Calculated properties

Q: What does r2SCAN+rVV10 give for SrInI3 (space group Cmcm)?
A: The weight loss as iodine in the first decomposition step is 21.8 %.